Calculated properties

clean NiSi(010) surface (indexed in Pnma with b as the shortest axis), reacted NbCl5 (split into Cl3Nb (on Ni and Si), Cl (on Si) and Cl (on Ni and Si)), coverage = 0.89/nm2 / r2SCAN on r2SCAN+rVV10 geometries (remark: the thin slab distorts; the surface is metastable, as it has a lower form; other products may be lower) / work function with the adsorbate present: 5.22 eV
Rh(100) with adsorbed NHN / rev-vdW-DF2 / closest N(ads)–Rh(surf) contact: 1.97 Å / N–N bond length in the adsorbate: 1.36 Å / d_N–H of the adsorbed species: 1.03 Å
isolated Sb(ads) at step B (triangular microfacet) of Al(111) / r2SCAN+rVV10 / minimum Al distance at the step's foot: 2.77 Å / Hirshfeld spin moment, absolute value, at the step's foot: 0.00 μB
NH₂/NH-terminated β-Si₃N₄(101̄0) (4.5 NH₂ nm⁻², 4.5 NH nm⁻²), band of the rock of CH3 bonded to Si (mixed with the antisymmetric Si-C stretch of CH3 bonded to Si; motion of the slab's own bonds; the 3rd highest in wavenumber of 3 such; 2 modes per cell) at the reacting site after the step N-H* + SiMe3(NMe2) → N-SiMe3* + HNMe2, 1.3 nm² supercell / HSE06-D3(BJ) (remark: such values missed their lab check in r2SCAN+rVV10; the product may have lower forms; less sure, as it couples to atoms that were held) / mean harmonic wavenumber weighted by IR intensity: 669 cm-1
Al₂SiO₅ on (0001)-oriented GaN, N atom (bonded to 1 Si at 1.78 Å and 3 Ga at 2.00 to 2.01 Å; bonded to the added Si; 1.5 Å into the GaN from the interface at the Ga face (0001) of GaN) at a Ga dangling bond (backed by three N) with Si in place of the Ga (charge +1; spin moment 1 μB; 1.0 Å into the GaN from the interface at the Ga face (0001) of GaN) in a stack / PBEsol ΔSCF on HSE06 geometries (remark: atoms' shifts narrowly missed their lab check; one small model of the interface) / N 1s initial-state shift referenced to the same atom without the defect: 0.96 eV / final-state component of the N 1s CLS vs. the same atom in the defect-free cell: -0.02 eV
hydroxylated anatase TiO₂(001) surface (4.7 terminal OH/nm²), Ti atom (in Cl2HOTi; bonded to O and 2 Cl, and to 2 O of the surface) of the adsorbed product of the step O-TiCl3* + H2O → O-TiCl2(OH)* + HCl (earlier: TiCl4 binds at O-H and loses Cl as HCl), coverage = 0.78/nm2 / r2SCAN+rVV10 (remark: the real surface's full reconstruction is left out; the product may have lower forms) / length of the Ti–Cl bond: 2.24 Å
monoclinic gallium sesquioxide, Cᵢ defect, charge state +4, free-carrier scattering neglected, defect concentration 1 × 10²⁰ cm⁻³ / r2SCAN + T-matrix and Boltzmann transport (remark: this method missed its lab check on dopants that give free carriers; the defect's scattering is probably a little low) / mean phonon-defect scattering rate at 1.5 THz (force-constant perturbation only): 110 ns⁻¹ / mean phonon-defect scattering rate at 2 THz (force-constant perturbation only): 110 ns⁻¹ / mean phonon-defect scattering rate at 3 THz (force-constant perturbation only): 260 ns⁻¹ / mean phonon-defect scattering rate at 4 THz (force-constant perturbation only): 200 ns⁻¹ / mean phonon-defect scattering rate at 6 THz (force-constant perturbation only): 220 ns⁻¹
As_Al substitutional defect near the Al₂O₃/In₀.₅Ga₀.₅As(001) interface (cation-terminated In₀.₅Ga₀.₅As face), 3.2 Å into the amorphous Al2O3 from interface 1, the upper cation-terminated (001) face of In0.5Ga0.5As against Al2O3, at a site bonded to 4 O / HSE06 (remark: one site in one model; one charge is only metastable; not converged with the cell's size; this method missed its lab check; includes rebonding) / ΔQ between the relaxed geometries of charge states +2 and 0: 11.9 amu^½ Å
perovskite (SrZrO₃)_8 cell with In occupying 1 and Nb occupying 1 of the Zr positions, energetically most favorable arrangement found, stress-free cell (P1̄) / r2SCAN+rVV10 (remark: not checked against measurements) / oxygen character of the valence-band-edge states: 0.86 / indium character of the valence-band-edge states: 0.10 / Nb weight at the conduction band minimum (CBM): 0.55 / Zr weight at the conduction band minimum (CBM): 0.30 / O weight at the conduction band minimum (CBM): 0.12
SiHCl₂ adsorbed on the Br-precovered (6.5 nm⁻²), Si-terminated (112) surface of tetragonal MoSi₂, 1.24 nm² surface supercell / r2SCAN+rVV10//rev-vdW-DF2 (remark: the same calculation in rev-vdW-DF2 missed its lab check on clean surfaces; the surface itself rearranges; the layer rearranges into a higher form than its reference, and a lower one may exist; an adsorbed state may be short-lived; the layer has a lower arrangement that the search missed) / change in adsorbate binding energy from the clean surface (positive = weakened, negative = strengthened): 0.86 eV
WC (tungsten monocarbide) (P6̄m2, No. 187), V_C–P complex, P coordination: 6 W + 8 C, vacancy E_f included, P ref.: PH₃ with H₂ evolved, C ref.: pure element / r2SCAN+rVV10 on rescaled r2SCAN geometries (remark: not checked against measurements) / solution energy without ZPE correction: 0.97 eV / solution energy including r2SCAN zero-point energy: 0.83 eV
reaction chd* → cyclo[CH₂CHCHCHCHCH]* + H* on Ir(111) precovered with 2.9 PF₃ per nm², 1.03 nm² cell, chd: 1,3-cyclohexadiene / rev-vdW-DF2 (remark: this method missed its lab check on clean surfaces' barriers) / activation energy from the adsorbed reactant: 0.58 eV / ΔΔE_TS (covered − clean, each vs. gas phase): 0.36 eV